First-principles data

| Crystal | Functional | Remark | Activation barrier from the adsorbed reactant [eV] |
|---|---|---|---|
| the reaction CH2CH* → C2H2* + H* on Si-terminated C49-TiSi2(021) (axes a < c < b) | optB88-vdW//rev-vdW-DF2 | the same calculation in rev-vdW-DF2 missed its lab check | 0.84 |
| surface reaction CHOH_ads → COH_ads + H_ads on single-crystal Mo(110) | rev-vdW-DF2 | this method missed its lab check | 0.18 |